Computed values

r²SCAN+rVV10//rev-vdW-DF2 predicts that the elementary step Rh(CH2CHCHCH2)* + * → Rh* + CH2CHCHCH2* on Rh(100) (remark: this method puts whole depositions too far uphill) has a reaction energy with each species adsorbed separately of -0.14 eV. optB88-vdW//rev-vdW-DF2 predicts that N2O* → N2* + O* on Ir(111) at a MeCp precoverage of 1.9 nm⁻² (surface cell area 1.61 nm²) (remark: not checked against measurements) has a reaction energy with each species adsorbed separately of -2.06 eV. RPBE//rev-vdW-DF2 gives splitting of CH3NCH* into CH3N* + CH* on the mixed cobalt/silicon-terminated CoSi2(110) surface (remark: not checked against measurements) a reaction energy with each species adsorbed separately of -0.46 eV.